Crystal; System; Method; Spontaneous polarization Ps (half the switched charge along c) [μC cm⁻²]; Mean displacement of the anion sublattice relative to the cation sublattice [Å]; Z* of an anion averaged over its travel [e]
w-GaN:Sc with Sc at 41.7% of cation sites; (0001) film at 0% biaxial strain, one quasi-random Ga28Sc20N48 cell, uniform polarization reversal through the layered hexagonal structure; r2SCAN+rVV10; 111.4; 1.141; -3.04